DFT results

near-interface V_O, a-Al₂O₃ on bixbyite In₂O₃(001), 3.1 Å into the amorphous Al2O3 from interface 2, at a site bonded to 3 Al | DFT-r2SCAN (remark: one site in one model; one charge is only metastable; the same calculation in HSE06 missed its lab check) | +1/0 thermodynamic transition level with respect to the VBM of bixbyite In₂O₃: 2.54 eV